Relaxed structures from a DFT study of a free-standing (111) film of 6 cation layers cut from polar orthorhombic (Pca21) HfO2; polar axis c, 1×2 cell, with 2 × (OH⁻ added on the positive face and H⁺ added on the negative face), doped with 2 Al for Hf and 1 O vacancy per 90 Å² cell

They can include metastable forms, forms that only their symmetry keeps from distorting, and reference structures, such as a clean host or a free molecule. Many lattices were held, and may come from another functional. Learned potentials proposed many of the starting structures, and made any amorphous part.

A film (2 Al, 4 H, 46 Hf and 97 O atoms), relaxed in r2SCAN+rVV10:
149
Lattice="7.1084 0 0 7.0753 12.638 0 0 0 32.8" pbc="T T F"
H 8.536 3.719 6.99
H 9.158 11.525 7.004
O 8.006 3.306 7.678
O 9.074 10.946 7.767
O 4.606 6.379 8.133
O 8.783 5.814 8.221
O 12.142 11.969 8.229
O 0.538 0.451 8.292
O 3.685 2.67 8.419
O 7.126 8.806 8.379
Hf 3.477 4.913 8.931
Hf 7.044 11.232 8.907
O 10.449 8.815 8.967
Hf 1.73 1.828 9.104
Hf 5.375 7.956 9.127
Hf 5.166 1.281 9.193
Hf 8.711 7.691 9.162
Hf 10.633 10.931 9.244
Hf 7.309 4.582 9.307
O 6.706 2.615 9.61
O 3.254 0.341 9.734
O 6.942 6.592 9.798
O 12.555 10.003 9.917
O 9.092 3.773 10.049
O 5.17 4.616 10.016
O 8.54 10.875 10.181
O 9.976 6.369 10.356
O 13.342 12.599 10.411
O 4.496 2.031 11.061
O 8.178 8.342 11.08
O 1.514 1.461 11.193
O 5.152 7.692 11.159
O 7.282 4.654 11.448
O 10.704 10.917 11.397
Hf 5.388 3.694 11.768
Hf 3.388 0.487 11.94
Hf 7.024 6.761 11.939
Hf 8.858 10.024 12.027
Hf 12.315 9.692 12.082
Hf 7.063 0.249 12.226
Hf 8.831 3.331 12.186
Hf 10.725 6.539 12.216
O 3.459 4.416 12.26
O 6.883 10.77 12.314
O 10.47 8.606 12.681
O 6.775 2.37 12.777
O 5.102 0.093 12.888
O 5.496 5.586 12.941
O 8.928 12.055 12.881
O 8.73 6.448 12.96
O 6.365 8.288 13.263
O 2.849 2.02 13.356
O 8.146 4.028 14.033
O 11.672 10.399 14.012
O 8.667 9.708 14.111
O 10.759 6.621 14.38
O 7.18 0.309 14.472
Hf 10.558 8.802 14.801
Hf 7.048 2.42 14.9
Hf 8.955 5.642 14.916
Hf 12.296 12.171 14.939
Hf 8.708 11.64 15.033
O 5.166 1.746 15.05
Hf 5.231 5.508 15.126
O 3.259 0.174 15.172
Al 3.39 2.099 15.194
O 6.988 6.453 15.166
Hf 7.138 8.579 15.156
O 3.547 4.101 15.442
O 6.831 10.596 15.66
O 9.013 7.709 15.793
O 5.126 8.363 15.86
O 1.656 2.184 15.956
O 6.312 4.004 16.045
O 10.006 10.323 16.154
O 8.728 5.255 16.934
O 4.517 6.008 16.96
O 12.33 12.103 16.993
O 8.221 12.281 16.963
O 3.797 2.101 17.302
O 7.178 8.571 17.341
Hf 3.456 4.245 17.634
Hf 1.881 1.291 17.848
Hf 6.889 10.865 17.751
O 6.764 2.012 17.865
Hf 8.759 7.224 17.897
Hf 5.313 7.695 17.855
Hf 7.073 4.068 17.987
O 10.404 8.413 18.087
Hf 10.553 10.55 18.067
Al 5.193 0.977 18.166
O 6.88 6.189 18.473
O 12.433 9.759 18.625
O 10.455 12.544 18.605
O 1.859 3.3 18.655
O 5.108 4.096 18.796
O 8.601 10.452 18.845
O 9.925 5.887 19.048
O 13.415 12.349 19.134
O 8.154 7.918 19.838
O 1.575 1.054 19.944
O 4.622 1.626 19.863
O 5.131 7.393 19.922
O 7.171 4.189 20.192
O 10.679 10.533 20.285
Hf 6.955 6.373 20.596
Hf 3.422 0.073 20.678
Hf 5.311 3.278 20.762
Hf 8.827 9.59 20.769
Hf 8.729 2.961 20.903
Hf 3.521 6.182 20.895
Hf 12.247 9.296 20.918
O 3.326 4.054 20.983
O 6.846 10.38 20.969
Hf 7.07 12.525 20.957
O 6.874 1.889 21.504
O 10.403 8.191 21.481
O 5.382 5.363 21.581
O 8.905 11.679 21.634
O 8.65 6.011 21.692
O 12.196 12.349 21.757
O 6.412 7.925 22.016
O 2.86 1.617 22.052
O 5.113 3.078 22.847
O 8.086 3.636 22.806
O 8.645 9.389 22.85
O 11.638 9.944 22.823
O 3.603 6.251 23.157
O 7.146 12.583 23.221
Hf 8.819 5.381 23.621
Hf 6.944 2.036 23.696
Hf 5.093 4.909 23.675
Hf 10.483 8.335 23.674
Hf 8.629 11.213 23.704
Hf 12.353 11.704 23.669
Hf 3.38 1.916 23.947
Hf 6.916 8.21 23.916
O 6.81 5.96 23.971
O 10.341 12.279 24.009
O 3.241 4.054 24.399
O 8.778 7.351 24.442
O 6.776 10.355 24.411
O 5.234 1.05 24.471
O 1.535 1.73 24.693
O 5.071 7.998 24.664
O 6.187 3.579 25.036
O 9.738 9.868 25.035
H 6.683 3.877 25.801
H 10.23 10.146 25.81

A film (2 Al, 4 H, 46 Hf and 97 O atoms), relaxed in r2SCAN+rVV10:
149
Lattice="7.1084 0 0 7.0753 12.638 0 0 0 32.7" pbc="T T F"
H 8.552 3.797 6.981
H 9.136 11.504 6.995
O 8.015 3.326 7.626
O 9.072 10.91 7.749
O 4.622 6.338 8.125
O 8.77 5.795 8.221
O 12.17 11.926 8.176
O 0.539 0.415 8.251
O 7.129 8.799 8.35
O 3.693 2.666 8.395
O 10.454 8.799 8.925
Hf 7.05 11.193 8.875
Hf 1.731 1.828 9.011
Hf 3.503 4.883 8.965
Hf 5.202 1.274 9.149
Hf 8.716 7.662 9.132
Hf 5.374 7.937 9.088
Hf 10.659 10.912 9.191
Hf 7.274 4.56 9.299
O 6.743 2.577 9.518
O 3.294 0.322 9.65
O 6.927 6.581 9.781
O 12.566 9.987 9.88
O 9.069 3.753 10.022
O 5.146 4.578 10.077
O 8.527 10.915 10.201
O 9.955 6.374 10.343
O 13.301 12.576 10.389
O 4.545 2.023 11.042
O 8.163 8.36 11.04
O 1.574 1.4 11.085
O 5.12 7.712 11.119
O 10.727 10.915 11.348
O 7.255 4.622 11.46
Hf 3.416 0.445 11.804
Hf 5.376 3.659 11.932
Hf 7.003 6.765 11.896
Hf 12.304 9.656 12.024
Hf 8.845 10.017 12.026
Hf 7.163 0.23 12.144
Hf 8.81 3.31 12.115
Hf 10.687 6.55 12.21
O 3.383 4.446 12.264
O 6.854 10.775 12.323
O 6.926 2.263 12.675
O 10.419 8.614 12.681
O 8.998 12.036 12.847
O 5.127 0.179 12.933
O 5.452 5.708 12.852
O 8.684 6.477 12.96
O 2.841 1.952 13.236
O 6.388 8.322 13.208
O 11.629 10.355 13.938
O 8.14 4.008 14.015
O 5.15 3.336 14.057
O 8.617 9.774 14.159
O 7.231 0.278 14.343
O 10.734 6.603 14.392
Hf 6.987 2.408 14.825
Hf 10.499 8.814 14.837
Hf 12.408 12.034 14.763
Hf 8.883 5.675 14.898
Hf 5.204 5.318 14.984
O 3.395 0.111 15.126
Hf 3.639 2.211 15.118
O 6.891 6.454 15.116
Hf 7.053 8.566 15.115
Hf 8.775 11.666 15.063
O 3.356 4.256 15.581
O 6.681 10.676 15.716
O 8.925 7.736 15.756
O 5.098 8.416 15.8
O 5.468 1.248 15.859
O 1.621 2.143 15.869
O 6.344 3.972 16.138
O 10.051 10.375 16.237
O 4.559 6.041 16.901
O 8.13 12.334 16.906
O 8.66 5.366 16.964
O 3.751 2.265 17.32
O 7.136 8.613 17.336
Hf 3.428 4.433 17.695
Hf 1.857 1.33 17.762
Hf 5.214 7.767 17.78
Hf 6.973 10.778 17.801
Hf 8.702 7.301 17.877
Hf 7.094 4.193 18.007
Al 5.21 1.233 18.053
O 6.827 2.139 18.053
O 10.346 8.463 18.051
Al 10.454 10.424 18.059
O 12.271 9.931 18.269
O 10.613 12.455 18.292
O 6.846 6.267 18.498
O 8.973 3.36 18.652
O 8.695 10.475 18.749
O 5.098 4.189 18.809
O 13.319 12.404 18.844
O 9.916 5.98 19.041
O 1.614 1.001 19.803
O 4.58 1.671 19.762
O 8.138 7.972 19.82
O 5.115 7.503 19.88
O 10.695 10.526 20.123
O 7.183 4.276 20.215
Hf 3.45 0.027 20.417
Hf 6.933 6.442 20.579
Hf 5.313 3.323 20.687
Hf 8.868 9.627 20.688
O 6.835 10.417 20.655
Hf 8.749 2.97 20.803
Hf 7.046 12.55 20.752
O 3.312 4.109 20.949
Hf 3.513 6.238 20.888
Hf 12.223 9.355 20.87
O 6.883 1.908 21.349
O 5.357 5.422 21.546
O 10.39 8.238 21.455
O 8.898 11.698 21.478
O 12.195 12.329 21.571
O 8.645 6.087 21.672
O 2.875 1.613 21.906
O 6.389 8.011 21.986
O 8.105 3.651 22.729
O 11.615 9.993 22.74
O 5.128 3.107 22.758
O 8.613 9.451 22.763
O 7.13 12.613 23.004
O 3.596 6.296 23.151
Hf 12.358 11.758 23.527
Hf 6.956 2.056 23.562
Hf 5.083 4.924 23.62
Hf 8.799 5.412 23.569
Hf 10.459 8.387 23.635
Hf 8.625 11.292 23.572
Hf 3.372 1.92 23.799
O 6.79 6.002 23.92
Hf 6.905 8.278 23.874
O 10.354 12.314 23.879
O 5.245 1.074 24.332
O 3.236 4.055 24.313
O 6.763 10.443 24.303
O 8.757 7.406 24.392
O 1.53 1.678 24.557
O 5.056 8.097 24.621
O 6.216 3.582 24.937
O 9.696 9.946 24.947
H 6.701 3.853 25.719
H 10.204 10.263 25.698

A film (2 Al, 4 H, 46 Hf and 97 O atoms), relaxed in r2SCAN+rVV10:
149
Lattice="7.1084 0 0 7.0753 12.638 0 0 0 32.9" pbc="T T F"
H 9.12 11.466 7.025
H 8.503 3.771 7.091
O 7.972 3.31 7.747
O 9.037 10.947 7.829
O 4.602 6.325 8.206
O 8.752 5.78 8.311
O 12.141 11.931 8.271
O 0.457 0.451 8.387
O 7.112 8.77 8.436
O 3.664 2.675 8.5
Hf 3.476 4.869 9.038
O 10.436 8.794 8.995
Hf 7.018 11.208 8.983
Hf 1.71 1.827 9.146
Hf 8.698 7.654 9.219
Hf 5.353 7.927 9.169
Hf 5.198 1.259 9.252
Hf 10.625 10.907 9.273
Hf 7.259 4.555 9.409
O 3.26 0.322 9.749
O 6.706 2.593 9.668
O 6.917 6.57 9.878
O 12.55 9.987 9.954
O 9.041 3.747 10.14
O 5.118 4.605 10.168
O 8.534 10.882 10.251
O 9.945 6.367 10.423
O 13.263 12.575 10.52
O 4.504 2.023 11.125
O 8.174 8.333 11.143
O 1.521 1.404 11.217
O 5.118 7.719 11.196
O 10.719 10.898 11.441
O 7.223 4.614 11.596
Hf 3.423 0.421 11.91
Hf 5.32 3.664 11.983
Hf 6.975 6.763 11.989
Hf 12.317 9.659 12.114
Hf 8.845 10.014 12.096
Hf 8.743 3.268 12.245
Hf 7.104 0.249 12.315
Hf 10.659 6.53 12.286
O 3.318 4.434 12.366
O 6.869 10.765 12.377
O 10.451 8.591 12.766
O 6.843 2.291 12.857
O 5.408 5.744 12.929
O 8.984 12.038 12.931
O 5.09 0.175 13.048
O 8.65 6.401 13.075
O 2.846 1.943 13.31
O 6.384 8.312 13.308
O 5.103 3.485 14.104
O 11.706 10.346 14.066
O 8.67 9.726 14.18
O 8.175 3.776 14.316
O 7.215 0.219 14.475
O 10.707 6.588 14.497
Al 6.656 2.758 14.743
Hf 10.529 8.781 14.881
Hf 8.857 5.628 15
Hf 12.447 12.02 14.961
Hf 3.668 2.235 15.117
Hf 5.185 5.38 15.109
Hf 8.762 11.693 15.11
O 3.375 0.172 15.193
O 6.904 6.438 15.201
Hf 7.116 8.573 15.196
O 5.504 1.559 15.734
O 3.349 4.228 15.718
O 6.914 10.609 15.751
O 8.96 7.708 15.854
O 5.121 8.447 15.953
O 6.39 3.979 16.175
O 9.969 10.319 16.233
O 4.581 6.005 17.037
O 12.247 11.846 17.04
O 8.264 12.448 17.05
O 8.662 5.371 17.071
O 3.216 2.085 17.213
O 7.183 8.595 17.413
Hf 3.373 4.393 17.815
Hf 6.986 10.848 17.821
Hf 5.313 7.697 17.911
Hf 5.2 1.093 17.967
O 7.085 2.041 17.958
Hf 8.754 7.317 17.985
Al 1.706 1.229 18.081
Hf 7.123 4.149 18.063
O 10.435 8.45 18.142
Hf 10.655 10.597 18.101
O 6.869 6.238 18.606
O 5.116 3.879 18.729
O 12.506 9.78 18.741
O 10.501 12.576 18.659
O 8.973 3.444 18.847
O 8.66 10.488 18.902
O 9.975 5.986 19.14
O 13.453 12.386 19.131
O 1.603 1.08 19.927
O 4.631 1.675 19.917
O 8.166 7.981 19.928
O 5.133 7.441 20.011
O 7.115 4.259 20.294
O 10.711 10.577 20.34
Hf 3.435 0.112 20.702
Hf 6.958 6.44 20.697
Hf 5.314 3.328 20.844
Hf 8.864 9.653 20.836
Hf 8.737 3.019 20.924
O 3.353 4.122 21.042
Hf 3.538 6.261 21.012
Hf 12.278 9.351 20.967
O 6.876 10.447 21.026
Hf 7.097 12.575 20.99
O 6.898 1.938 21.536
O 10.419 8.261 21.568
O 5.379 5.422 21.669
O 8.927 11.74 21.679
O 8.666 6.07 21.775
O 12.223 12.407 21.78
O 2.861 1.678 22.074
O 6.422 7.993 22.1
O 5.13 3.124 22.911
O 8.094 3.698 22.868
O 8.662 9.459 22.919
O 11.653 10.011 22.887
O 0.092 0.005 23.244
O 3.618 6.316 23.256
Hf 6.972 2.091 23.742
Hf 8.823 5.435 23.7
Hf 12.377 11.767 23.701
Hf 5.105 4.956 23.754
Hf 10.499 8.41 23.756
Hf 8.647 11.284 23.759
Hf 3.395 1.958 23.976
Hf 6.93 8.286 23.996
O 10.363 12.347 24.039
O 6.815 6.021 24.051
O 5.257 1.104 24.511
O 3.254 4.098 24.457
O 8.786 7.42 24.515
O 6.796 10.433 24.472
O 1.557 1.766 24.738
O 5.087 8.083 24.749
O 6.21 3.623 25.097
O 9.751 9.95 25.105
H 6.701 3.914 25.868
H 10.247 10.235 25.875

A film (2 Al, 4 H, 46 Hf and 97 O atoms), relaxed in r2SCAN+rVV10:
149
Lattice="7.1084 0 0 7.0753 12.638 0 0 0 32.8" pbc="T T F"
H 8.546 3.778 7.019
H 9.171 11.578 7.037
O 8.019 3.326 7.685
O 9.108 10.954 7.766
O 4.609 6.393 8.128
O 8.785 5.816 8.228
O 12.177 11.994 8.224
O 0.587 0.447 8.294
O 3.702 2.675 8.428
O 7.142 8.838 8.371
Hf 7.07 11.24 8.899
Hf 3.51 4.92 8.964
O 10.46 8.841 8.958
Hf 1.761 1.845 9.094
Hf 8.725 7.693 9.138
Hf 5.378 7.977 9.094
Hf 5.185 1.31 9.208
Hf 10.665 10.96 9.238
Hf 7.31 4.578 9.335
O 6.744 2.604 9.604
O 3.305 0.348 9.738
O 6.947 6.606 9.788
O 12.57 10.036 9.903
O 5.177 4.629 10.048
O 9.099 3.776 10.06
O 8.551 10.932 10.208
O 9.972 6.401 10.339
O 13.346 12.612 10.425
O 4.514 2.053 11.096
O 5.143 7.752 11.111
O 8.193 8.375 11.061
O 1.618 1.439 11.187
O 10.734 10.955 11.42
O 7.3 4.653 11.509
Hf 3.434 0.483 11.947
Hf 5.402 3.702 11.888
Hf 7.012 6.789 11.904
Hf 12.323 9.684 12.045
Hf 8.861 10.036 12.031
Hf 7.129 0.247 12.197
Hf 8.86 3.306 12.191
Hf 10.7 6.563 12.197
O 3.396 4.477 12.252
O 6.871 10.789 12.34
O 6.909 2.289 12.646
O 10.469 8.617 12.684
O 5.446 5.778 12.817
O 8.945 12.067 12.897
O 5.152 0.211 12.997
O 8.691 6.467 12.989
O 6.376 8.335 13.23
O 2.883 2.019 13.43
O 5.243 3.513 13.954
O 11.669 10.375 14.001
O 8.202 3.897 14.138
O 8.662 9.715 14.104
O 10.741 6.58 14.41
O 7.193 0.402 14.514
Hf 6.76 2.502 14.735
Hf 10.52 8.772 14.797
Hf 8.896 5.643 14.9
Hf 12.348 12.042 14.908
Hf 5.197 5.315 14.985
O 3.307 0.163 15.101
O 6.91 6.433 15.101
Hf 7.104 8.552 15.116
Hf 8.73 11.672 15.053
Al 3.51 2.091 15.186
O 3.404 4.049 15.555
O 6.865 10.616 15.638
O 5.196 1.57 15.762
O 8.965 7.7 15.775
O 5.102 8.442 15.874
O 6.422 4.019 16.115
O 9.944 10.31 16.148
O 4.54 5.944 16.924
O 8.678 5.322 16.952
O 12.202 11.815 16.976
O 8.227 12.361 16.983
O 3.017 2.055 17.052
O 7.156 8.562 17.324
Hf 3.348 4.292 17.639
O 7.085 1.992 17.717
Hf 6.934 10.81 17.727
Hf 5.273 7.641 17.801
Hf 5.12 1.083 17.894
Hf 8.741 7.267 17.891
Al 1.654 1.161 17.966
Hf 7.12 4.114 18
O 10.406 8.419 18.048
Hf 10.615 10.564 18.024
O 6.846 6.189 18.501
O 5.087 3.725 18.572
O 10.447 12.557 18.566
O 12.464 9.742 18.658
O 8.944 3.449 18.79
O 8.614 10.449 18.817
O 9.97 5.941 19.026
O 13.412 12.385 19.034
O 1.542 1.057 19.824
O 4.561 1.638 19.849
O 8.14 7.932 19.831
O 5.103 7.403 19.906
O 7.046 4.214 20.198
O 10.664 10.548 20.251
Hf 3.374 0.077 20.618
Hf 6.914 6.406 20.6
Hf 8.815 9.616 20.74
Hf 8.691 2.988 20.836
Hf 5.254 3.291 20.76
Hf 3.489 6.224 20.899
Hf 12.233 9.312 20.866
O 6.827 10.414 20.928
Hf 7.044 12.543 20.898
O 3.312 4.088 20.967
O 6.844 1.905 21.445
O 10.378 8.224 21.468
O 5.332 5.39 21.571
O 8.871 11.706 21.587
O 8.62 6.023 21.672
O 12.169 12.373 21.688
O 2.8 1.641 21.987
O 6.385 7.96 21.999
O 5.08 3.087 22.821
O 8.04 3.665 22.777
O 8.617 9.424 22.823
O 11.61 9.973 22.791
O 3.569 6.282 23.161
O 7.115 12.609 23.155
Hf 8.778 5.401 23.603
Hf 12.325 11.731 23.607
Hf 6.921 2.057 23.652
Hf 5.055 4.926 23.657
Hf 10.454 8.373 23.657
Hf 8.596 11.247 23.666
Hf 3.343 1.924 23.888
Hf 6.884 8.251 23.899
O 10.312 12.312 23.945
O 6.767 5.987 23.951
O 5.205 1.069 24.421
O 3.204 4.064 24.362
O 8.738 7.385 24.417
O 6.748 10.396 24.378
O 1.505 1.733 24.651
O 5.041 8.045 24.651
O 6.157 3.592 25.004
O 9.705 9.913 25.009
H 6.65 3.885 25.773
H 10.199 10.196 25.781

A film (2 Al, 4 H, 46 Hf and 97 O atoms), relaxed in r2SCAN+rVV10:
149
Lattice="7.1084 0 0 7.0753 12.638 0 0 0 32.9" pbc="T T F"
H 9.02 11.796 7
O 8.864 11.204 7.743
H 7.822 1.591 7.775
O 5.869 0.333 7.862
O 4.394 6.451 8.243
O 7.055 8.469 8.223
O 1.215 1.091 8.424
O 8.685 5.567 8.382
O 3.688 2.843 8.584
Hf 6.957 11.688 8.867
Hf 5.304 7.996 9.05
O 10.271 8.869 9.031
O 6.447 3.369 9.147
Hf 3.436 4.929 9.123
Hf 8.586 7.563 9.128
Hf 5.333 1.75 9.193
O 12.456 10.395 9.155
Hf 10.382 10.92 9.246
Al 2.359 1.912 9.486
Al 7.517 4.706 9.605
O 3.553 0.374 9.694
O 6.847 6.452 9.842
O 9.024 3.639 10.113
O 8.53 11.047 10.209
O 6.38 0.267 10.386
O 9.626 6.385 10.513
O 4.623 5.068 10.719
O 8.031 8.432 11.017
O 5.155 7.917 11.089
O 1.718 1.383 11.163
O 4.529 2.194 11.177
O 10.779 10.844 11.333
O 7.224 4.628 11.512
Hf 3.53 0.447 11.891
Hf 6.99 6.781 11.916
Hf 8.85 9.98 12.014
Hf 5.349 3.79 12.115
Hf 7.243 0.248 12.225
Hf 8.785 3.307 12.207
Hf 10.676 6.473 12.207
O 6.857 10.797 12.236
Hf 12.296 9.671 12.25
O 6.955 2.26 12.73
O 3.23 4.492 12.701
O 10.446 8.574 12.723
O 9.058 11.997 12.888
O 5.178 0.134 13.002
O 5.499 5.785 13.018
O 8.627 6.573 13.08
O 2.828 1.92 13.331
O 6.341 8.328 13.317
O 5.156 3.381 14.15
O 8.058 4.037 14.108
O 8.655 9.702 14.106
O 11.645 10.352 14.076
O 7.251 0.273 14.429
O 10.753 6.622 14.474
Hf 6.995 2.436 14.886
Hf 10.505 8.723 14.864
Hf 8.901 5.67 14.953
Hf 12.453 12.007 14.981
Hf 5.21 5.33 15.098
Hf 8.776 11.622 15.064
O 3.381 0.106 15.224
Hf 3.571 2.226 15.179
Hf 7.101 8.53 15.188
O 6.894 6.45 15.289
O 3.353 4.264 15.695
O 6.884 10.592 15.667
O 5.44 1.377 15.84
O 8.966 7.715 15.86
O 1.58 2.154 15.979
O 5.098 8.49 15.974
O 9.891 10.279 16.241
O 6.345 3.961 16.268
O 4.574 6.023 17.027
O 8.135 12.327 16.997
O 8.674 5.38 17.065
O 12.213 11.702 17.066
O 3.648 2.262 17.403
O 7.178 8.599 17.403
Hf 3.42 4.429 17.817
Hf 6.962 10.751 17.807
Hf 1.78 1.351 17.922
Hf 5.311 7.684 17.92
Hf 5.212 0.983 18.003
Hf 8.744 7.298 17.994
O 6.901 2.103 18.145
Hf 7.104 4.218 18.115
Hf 10.634 10.532 18.109
O 10.429 8.429 18.156
O 6.882 6.265 18.62
O 10.423 12.578 18.622
O 8.962 3.394 18.791
O 12.496 9.724 18.788
O 5.109 4.138 18.918
O 8.645 10.461 18.912
O 9.918 5.977 19.172
O 13.474 12.297 19.164
O 4.615 1.66 19.948
O 8.144 7.985 19.946
O 1.585 1.084 20.029
O 5.119 7.407 20.027
O 7.171 4.27 20.34
O 10.705 10.588 20.338
Hf 3.419 0.112 20.735
Hf 6.956 6.435 20.733
Hf 5.318 3.328 20.861
Hf 8.853 9.645 20.859
Hf 8.729 3.009 20.988
Hf 3.539 6.238 21.031
Hf 12.265 9.33 20.987
Hf 7.079 12.555 21.031
O 3.328 4.107 21.083
O 6.865 10.427 21.082
O 6.877 1.931 21.576
O 10.412 8.251 21.576
O 5.382 5.405 21.709
O 8.92 11.723 21.71
O 8.662 6.081 21.815
O 12.202 12.397 21.813
O 2.867 1.657 22.128
O 6.402 7.977 22.127
O 5.118 3.119 22.945
O 8.095 3.683 22.906
O 8.654 9.438 22.944
O 11.631 10.002 22.905
O 3.615 6.307 23.276
O 7.153 12.626 23.276
Hf 8.822 5.431 23.733
Hf 12.36 11.749 23.732
Hf 6.954 2.077 23.776
Hf 5.099 4.946 23.788
Hf 10.491 8.396 23.775
Hf 8.636 11.264 23.788
Hf 3.387 1.951 24.024
Hf 6.924 8.269 24.023
O 6.812 6.01 24.084
O 10.351 12.329 24.083
O 5.246 1.088 24.548
O 3.247 4.096 24.498
O 8.783 7.408 24.548
O 6.784 10.415 24.498
O 1.542 1.755 24.772
O 5.079 8.075 24.771
O 6.202 3.611 25.131
O 9.739 9.93 25.131
H 6.698 3.9 25.9
H 10.236 10.218 25.899

A film (2 Al, 4 H, 46 Hf and 97 O atoms), relaxed in r2SCAN+rVV10:
149
Lattice="7.1084 0 0 7.0753 12.638 0 0 0 32.9" pbc="T T F"
H 9.021 11.833 7.015
O 8.865 11.202 7.726
O 5.871 0.322 7.845
H 7.819 1.586 7.763
O 4.393 6.441 8.232
O 7.055 8.463 8.213
O 1.218 1.082 8.404
O 8.684 5.556 8.367
O 3.688 2.833 8.572
Hf 6.956 11.675 8.851
Hf 5.302 7.988 9.036
O 10.268 8.86 9.012
O 6.448 3.357 9.125
Hf 3.436 4.919 9.109
Hf 8.585 7.552 9.114
O 12.453 10.384 9.135
Hf 5.334 1.739 9.176
Hf 10.379 10.91 9.23
Al 2.358 1.902 9.47
Al 7.516 4.695 9.588
O 3.553 0.364 9.678
O 6.846 6.442 9.827
O 9.023 3.628 10.098
O 8.528 11.035 10.194
O 6.38 0.255 10.368
O 9.626 6.375 10.499
O 4.622 5.056 10.705
O 8.031 8.42 11.003
O 1.717 1.373 11.146
O 5.154 7.908 11.074
O 4.531 2.182 11.161
O 10.779 10.832 11.317
O 7.223 4.617 11.496
Hf 3.53 0.436 11.876
Hf 6.989 6.77 11.901
Hf 8.849 9.969 11.999
Hf 5.348 3.779 12.1
Hf 0.134 0.236 12.208
Hf 8.784 3.296 12.191
Hf 10.675 6.463 12.193
Hf 12.295 9.66 12.237
O 6.856 10.786 12.222
O 6.955 2.249 12.715
O 3.229 4.481 12.685
O 10.446 8.563 12.709
O 9.058 11.987 12.873
O 5.177 0.122 12.986
O 5.498 5.775 13.004
O 8.626 6.561 13.066
O 2.829 1.909 13.315
O 6.341 8.317 13.302
O 5.155 3.37 14.135
O 8.057 4.026 14.093
O 8.655 9.692 14.091
O 11.644 10.341 14.062
O 7.25 0.262 14.413
O 10.752 6.611 14.46
Hf 10.504 8.712 14.85
Hf 6.995 2.426 14.871
Hf 8.9 5.659 14.938
Hf 8.775 11.612 15.049
Hf 12.453 11.997 14.966
Hf 5.21 5.319 15.083
O 3.381 0.096 15.209
Hf 3.571 2.216 15.164
Hf 7.101 8.52 15.173
O 6.893 6.439 15.274
O 3.353 4.253 15.68
O 6.883 10.582 15.651
O 5.44 1.367 15.825
O 8.966 7.705 15.845
O 1.58 2.143 15.964
O 5.098 8.48 15.959
O 9.889 10.269 16.227
O 6.344 3.951 16.253
O 4.573 6.013 17.012
O 8.135 12.317 16.982
O 8.674 5.37 17.05
O 12.212 11.692 17.051
O 3.648 2.252 17.388
O 7.178 8.589 17.388
Hf 3.419 4.419 17.802
Hf 6.962 10.741 17.791
Hf 1.779 1.341 17.906
Hf 5.311 7.674 17.905
Hf 5.212 0.973 17.988
Hf 8.743 7.287 17.98
O 6.901 2.092 18.13
Hf 7.103 4.208 18.1
O 10.429 8.419 18.141
Hf 10.634 10.522 18.094
O 6.882 6.255 18.605
O 10.423 12.568 18.608
O 8.962 3.383 18.776
O 12.495 9.714 18.774
O 5.108 4.127 18.903
O 8.645 10.451 18.898
O 13.474 12.287 19.149
O 9.918 5.967 19.158
O 4.614 1.65 19.934
O 8.144 7.975 19.932
O 1.584 1.074 20.014
O 5.118 7.397 20.012
O 7.17 4.26 20.326
O 10.704 10.577 20.323
Hf 3.419 0.102 20.721
Hf 6.956 6.425 20.719
Hf 5.317 3.318 20.847
Hf 8.853 9.635 20.845
Hf 8.729 2.999 20.973
Hf 3.539 6.228 21.016
Hf 12.265 9.32 20.972
Hf 7.079 12.546 21.017
O 3.328 4.098 21.068
O 6.865 10.417 21.067
O 6.876 1.921 21.562
O 10.412 8.241 21.562
O 5.382 5.395 21.694
O 8.92 11.713 21.695
O 8.661 6.072 21.801
O 12.201 12.387 21.799
O 2.867 1.647 22.113
O 6.401 7.967 22.113
O 5.118 3.109 22.931
O 8.094 3.673 22.891
O 8.654 9.428 22.93
O 11.631 9.992 22.89
O 3.615 6.297 23.262
O 7.153 12.616 23.262
Hf 8.821 5.421 23.718
Hf 12.36 11.739 23.718
Hf 6.954 2.067 23.762
Hf 5.098 4.936 23.773
Hf 10.491 8.386 23.762
Hf 8.636 11.254 23.774
Hf 3.387 1.941 24.009
Hf 6.924 8.259 24.008
O 6.812 6.001 24.07
O 10.35 12.319 24.07
O 5.246 1.078 24.534
O 3.247 4.085 24.483
O 8.783 7.398 24.534
O 6.784 10.405 24.485
O 1.542 1.745 24.757
O 5.079 8.065 24.757
O 6.203 3.602 25.116
O 9.739 9.92 25.117
H 6.698 3.89 25.885
H 10.236 10.208 25.885
